## cubic scandium(III) oxide, Al substituting for Sc (AlSc), on the Sc site with 6 O neighbours at a mean 2.12 Å, net spin 0 μB at charge 0 and 1 μB at charge -1
r²SCAN results
remark: one charge would lose its carrier to a band
configuration coordinate displacement ΔQ for the 0/-1 transition: 1.88 amu^½ Å
maximum atomic displacement between charge states 0 and -1: 0.12 Å

## A-type lanthanum(III) oxide, N substituting for O (NO), net spin 2 μB at charge +3 and 1 μB at charge +2
DD-r2SCAN results
remark: one charge is never the lowest (negative U)
configuration coordinate displacement ΔQ for the +3/+2 transition: 4.32 amu^½ Å
maximum atomic displacement between charge states +3 and +2: 0.39 Å